{"formula": "a free-standing (001) film of 6 cation layers cut from polar orthorhombic (Pca21) ZrO2", "case": "polar axis c, 1×2 cell, with 3 × (OH⁻ added on the positive face and H⁺ added on the negative face) per 53 Å² cell", "xc": "HSE06 on r2SCAN+rVV10 geometries", "remark": "not checked against measurements", "bulk energy difference ΔE, parent phase minus monoclinic (P21/c) phase [meV per cation]": 62.7}